First-principles data

With HISS, we obtain for a (100)-oriented surface of Ti4Nb4Rh (I4/mmm) (9.6 Å film) a work function of 3.29 eV.
Calculations on the (11-20) surface of Mg4IrRhGe2 (P-6m2) (6.4 Å film) with GGA-PBEsol yield a surface energy per unit area of 1.29 J/m^2.